r²SCAN predicts that barium disulfide (BaS₂) [C2/c] (element: Ba) has a minimum frequency of the Γ-point optical and cell-doubling zone-boundary phonons (r2SCAN) of 32 cm⁻¹.